Computed values

amorphous SiO2 with 4.1 OH per nm², reaction Ru(tmm)(CO)3 → Ru(tmm)(CO)2* + CO (Ru(tmm)(CO)3 = tricarbonyl(trimethylenemethane)ruthenium) at a full inhibitor layer of (tert-butyl)(dimethylamino)dimethylsilane (bound by SiMe2(tBu)(NMe2) + H* → SiC6H15* + C2H7N; 2.1 per nm²), 1.45 nm² cell, gas at 10 Pa
functional: transition-state theory on rev-vdW-DF2//r2SCAN+rVV10
remark: not checked against measurements; from a constrained structure, not a true saddle; one patch of a glass that a learned potential made; the slab has a lower form; with estimated vibrations
Arrhenius activation energy at 250 °C, relative to the adsorbed state: 2.22 eV
log10(k/s⁻¹) from the adsorbed state at 250 °C: -9.4
log10 of the fraction of impinging molecules that react at 250 °C: -22.8

IGZO (ZnInGaO₄) in R3m, Co_In, ordered supercell, charge state 0, isotropic average
functional: r2SCAN + T-matrix and Boltzmann transport
remark: this method missed its lab check; the real, disordered material conducts heat much less well
defect concentration at which κ_latt(300 K) is 10% below its defect-free value: 1.6e+20 per cm³